First-principles data

Within rev-vdW-DF2 with spin-orbit coupling, a 5-layer stack of MoS2 in AbA CaC AbA BaB AcA stacking (registry given bottom first, anions in caps) (remark: not checked against measurements) is found to have a VBM at Γ relative to the vacuum level above of -5.603 eV, a contribution of layer 1 from the bottom to the valence band maximum of 3 %, a contribution of layer 2 from the bottom to the valence band maximum of 17 %, a contribution of layer 3 from the bottom to the valence band maximum of 34 %, a contribution of layer 4 from the bottom to the valence band maximum of 34 % and a contribution of layer 5 from the bottom to the valence band maximum of 11 %.
Within r²SCAN+rVV10, a 4-layer stack of H-MoTe2 in AbA CaC AcA CaC stacking (registry given bottom first, anions in caps) (remark: not checked against measurements) is found to have a VBM at Γ relative to the vacuum level above of -4.984 eV, a contribution of layer 1 from the bottom to the valence band maximum of 11 %, a contribution of layer 2 from the bottom to the valence band maximum of 41 %, a contribution of layer 3 from the bottom to the valence band maximum of 39 %, a contribution of layer 4 from the bottom to the valence band maximum of 9 % and an E_CBM at wave vector 0.60 × ΓK w.r.t. the vacuum above the top surface of -3.991 eV.